Q: What does DFT (PBEsol) give for PbAl2SnO6 [R32] (at p = 7.5 GPa)?
A: The volume per atom is 10.2 Å³/atom.

Q: What does DFT (PBEsol) give for HfTi8 [Amm2] (+2% biaxial strain in the (001) plane)?
A: The volume per atom is 17.4 Å³/atom.

Q: What does PET-MAD-S 1.6+D3(BJ) (machine-learned potential) give for Zr3N4 [I-43d]?
A: The volume per atom is 15.4 Å³/atom.

Task: estimate the DFT-LDA result for SrCdO2 [R-3m] (lattice fixed to that of SrCaO2).
Answer: total (electronic + ionic) dielectric constant 19.1